Computed values

| Formula | Space group | Functional | Remark | Formation energy [eV per atom] |
|---|---|---|---|---|
| V3Au | Pm-3m | PET-OMAD-S (machine-learned potential) | - | 0.03 |
| Ca5Au4Cd | P4/mmm | hybrid DFT (HSE06) | doubtful: it includes the strain energy of another functional's geometry | -0.64 |
| C6Al2Cl10N2Te4 | P-1 | r2SCAN+rVV10 | - | -0.57 |
| Ta4Al2CN | P-31m | OFR2 | doubtful: it includes the strain energy of another functional's geometry | -0.66 |
| Sc2PtAl4Ge2 | I4/mmm | SevenNet-0 (machine-learned potential) | - | -0.73 |
| AlTiTaO6 | P4_2nm | MACE-MPA-0 (machine-learned potential) | - | -3.11 |
| LaGaO | P4/nmm | hybrid DFT (HSE06) | - | -2.12 |
| SnZnSSe | P2/m | MS-B86bl | - | -0.28 |